Simulation summary

## cubic Au2ScMg (space group Fm-3m), (110) face, 7.0 Å slab
r2SCAN results
surface energy σ: 1.12 J/m^2

## Ni3In (space group Pm-3m), (311) surface, 5.6 Å film
PET-OMat-S (machine-learned potential) results
surface energy σ: 1.65 J/m^2

## rhombohedral Al4Co3 (space group R3m), (11-20) face, 6.8 Å slab
PBEsol results
surface energy σ: 1.70 J/m^2

## tetragonal Al2Y4O (space group I4/mmm), (100) face, 6.8 Å slab
HSE06 results
remark: doubtful: it includes the strain energy of another functional's geometry
surface energy σ: 1.16 J/m^2